Calculated properties

HSE gives a vacancy–C defect pair (v_{B}–C_{B}) in c-BN (charge 0, spin 1, about Cs symmetry, nucleus: B with 4 N at 1.51 to 1.60 Å, 4.01 Å from the atom with the most spin, mean of 2 alike) a quadrupole coupling eQVzz/h of ¹¹B of -0.68 MHz, a field-gradient asymmetry η of 0.60, a net spin on the atom (in its Voronoi cell) of -0.003 electrons, a net s spin on the atom (in its PAW sphere) of -0.003 electrons and a net p spin on the atom (in its PAW sphere) of -0.009 electrons. RPBE ΔSCF on r2SCAN+rVV10 geometries gives an I atom (bonded to Si, and to W of the surface; one of 2 alike) of intact adsorbed SiH2I2 on pristine tungsten (110) substrate (θ = 0.88 nm⁻²) (remark: its lab check passed, but had no case like this; at best metastable, as a reacted form is lower) a core-level I 3d5/2 binding energy (from the Fermi level, calibrated to one measured line) of 619.67 eV. B2GP-PLYP-D3(BJ)//ωB97X-D3(BJ) predicts that the gas-phase DEA channel WCl5(NiPr2) + e⁻ → WCl5 + NiPr2⁻ (remark: not checked against measurements) has a thermochemical threshold energy at 0 K of 1.63 eV. RPBE//r2SCAN+rVV10 predicts that the reaction Cr(CO)6 → Cr(CO)5* + CO (neutral ligand's displacement) on β-Si3N4(0001) with 6.0 NH2 and 6.0 NH per nm² (1.50 nm² cell) (remark: not checked against measurements) has an adsorption energy before reaction (negative if bound) of 0.27 eV, a reaction energy (from the separated reactants to the separated products) of 1.16 eV, a reaction energy (from the separated reactants to the adsorbed products, before desorption) of 1.59 eV and a desorption energy of the gaseous product of -0.43 eV.